First-principles data

Formula & Case & Functional & Remark & ²⁷Al isotropic hyperfine coupling constant [MHz] & ²⁷Al anisotropic hyperfine constant b (A∥ = a + 2b) [MHz] \\
\hline
AlN & vacancy-Zr pair (VAl–ZrAl), charge +1, spin 3/2, about Cs symmetry, nucleus: Al with 4 N at 1.85 to 1.89 Å, 3.83 Å from the atom with the most spin, mean of 2 alike & PBEsol on HSE06 geometries & the ground state is unsure; the isotropic part lacks core polarization & -7.24 & 0.43 \\